Calculated properties

CrGa$_{3}$ (P4$_{2}$/mnm)
functional: r2SCAN meta-GGA
electron band mass: 0.54 m₀

AuSb$_{2}$As (Cm)
functional: HSE06 hybrid DFT
bandgap calculated with spin–orbit coupling (SOC): 0.00 eV